- Ba3Zn2Si4 in C2/m: r2SCAN bulk modulus B_0 53 GPa
- tetragonal Ga2InSc in P4/mmm: r2SCAN bulk modulus B_0 76 GPa
- tetragonal CuBa2Si2O7 in P-42_1m: r2SCAN bulk modulus B_0 93 GPa
- Sr2LaAl2Sb4 in C2/m: r2SCAN+rVV10 bulk modulus B_0 40 GPa
- orthorhombic Ir2NiMo in Pmmn: r2SCAN bulk modulus B_0 323 GPa
- monoclinic Y6AsP3S2 in C2/m: r2SCAN bulk modulus B_0 91 GPa
- monoclinic Ga2NiCa2 in C2/m: r2SCAN bulk modulus B_0 52 GPa
- rhombohedral Cs2ZrB2O6 in R-3m: r2SCAN+rVV10 bulk modulus B_0 60 GPa
- monoclinic Ga2Pd2Ba in C2/c: r2SCAN bulk modulus B_0 67 GPa
- LaAgIn2 in Cmcm: r2SCAN bulk modulus B_0 64 GPa
- monoclinic In4Zn2Y3 in C2/m: r2SCAN bulk modulus B_0 69 GPa
- V2O3 in Iba2: r2SCAN+U bulk modulus B_0 213 GPa [observed: V2O3 (α-Al2O3 type (trigonal), R-3c): bulk modulus = 165.79 GPa (single crystal, 273 K, isothermal, Hill average, ultrasonic pulse)]